A (0001) surface slab of Ag (thickness ≈ 7 Å, In substituted for the outermost Ag) was studied in GGA-PBEsol, where its WF equals 3.7 eV.